Computed values

When heavily selenium-doped GaSb (F-43m, 1.1×10²¹ dopant atoms/cm³ on 6.25% of the antimony sites) (ordered doping with neutral centers, lattice parameters constrained to undoped r2SCAN+rVV10 values, excluding spin-orbit coupling) is calculated with LAK on r2SCAN geometries (remark: not checked against measurements), the energy of the conduction valley at L relative to the band edge (undoped host) is 0.132 eV, the change on doping in the energy of the conduction valley at L relative to the band edge is 0.244 eV, the energy of the conduction valley at 0.81 of the way from Γ to X relative to the band edge (undoped host) is 0.467 eV and the change on doping in the energy of the conduction valley at 0.81 of the way from Γ to X relative to the band edge is 0.276 eV.

When GaAs (space group F-43m) doped with 3.4×10²⁰ cm⁻³ B occupying 1.56% of the Ga sublattice (regularly spaced neutral dopants, constrained to the pristine r2SCAN cell, no SO coupling) is calculated with TASK on r2SCAN geometries (remark: not checked against measurements), the energy of the conduction valley at L relative to the band edge (undoped host) is 0.338 eV and the change on doping in the energy of the conduction valley at L relative to the band edge is 0.033 eV.

When GaSb (F-43m) with Bi on 3.12% of the Sb sites (5.5×10²⁰ cm⁻³) (periodic array of neutral dopants, at the undoped r2SCAN+rVV10 lattice, no spin-orbit coupling) is calculated with r²SCAN (remark: not checked against measurements), the energy of the conduction valley at L relative to the band edge (undoped host) is 0.194 eV, the change on doping in the energy of the conduction valley at L relative to the band edge is 0.017 eV, the energy of the conduction valley at 0.81 of the way from Γ to X relative to the band edge (undoped host) is 0.557 eV and the change on doping in the energy of the conduction valley at 0.81 of the way from Γ to X relative to the band edge is 0.033 eV.

We ran HSE06 on r2SCAN geometries on heavily arsenic-doped ZnTe (F-43m, 1.1×10²¹ dopant atoms/cm³ on 6.25% of the tellurium sites) (ordered doping with neutral centers, lattice parameters constrained to undoped r2SCAN+rVV10 values, excluding spin-orbit coupling) (remark: not checked against measurements) and found that its energy of the conduction valley at L relative to the band edge (undoped host) is 0.398 eV and its change on doping in the energy of the conduction valley at L relative to the band edge is 0.047 eV.

When SiGe (space group F-43m) doped with 3.7×10²⁰ cm⁻³ Mg occupying 1.56% of the Si sublattice (periodically doped ordered alloy, neutral impurities, r2SCAN cell parameters from before doping, excluding SOC) is calculated with r²SCAN (remark: not checked against measurements; its carriers are neither clearly free nor bound), the energy of the conduction valley at L relative to the band edge (undoped host) is 0.421 eV and the change on doping in the energy of the conduction valley at L relative to the band edge is -0.006 eV.

When GaSb (space group F-43m) doped with 5.5×10²⁰ cm⁻³ Be occupying 3.12% of the Ga sublattice (ordered doping with neutral centers, lattice parameters constrained to undoped r2SCAN+rVV10 values, excluding spin-orbit coupling) is calculated with TASK on r2SCAN geometries (remark: not checked against measurements), the energy of the conduction valley at L relative to the band edge (undoped host) is 0.225 eV, the change on doping in the energy of the conduction valley at L relative to the band edge is -0.043 eV, the energy of the conduction valley at 0.81 of the way from Γ to X relative to the band edge (undoped host) is 0.684 eV and the change on doping in the energy of the conduction valley at 0.81 of the way from Γ to X relative to the band edge is -0.061 eV.

When AlSb (space group F-43m) doped with 2.7×10²⁰ cm⁻³ Se occupying 1.56% of the Sb sublattice (ordered doping with neutral centers, lattice parameters constrained to undoped r2SCAN+rVV10 values, excluding spin-orbit coupling) is calculated with TASK on r2SCAN geometries (remark: not checked against measurements; its carriers are neither clearly free nor bound), the energy of the conduction valley at L relative to the band edge (undoped host) is 0.373 eV and the energy of the conduction valley at Γ relative to the band edge (undoped host) is 0.956 eV.

We ran LAK on r2SCAN geometries on SiGe (space group F-43m) doped with 7.3×10²⁰ cm⁻³ S occupying 3.12% of the Ge sublattice (ordered alloy, neutral dopants in a periodic supercell, undoped r2SCAN lattice parameters, -43m site symmetry, without SOC) (remark: not checked against measurements; another form is close in energy, and other methods may prefer it; its carriers are neither clearly free nor bound) and found that its energy of the conduction valley at L relative to the band edge (undoped host) is 0.451 eV.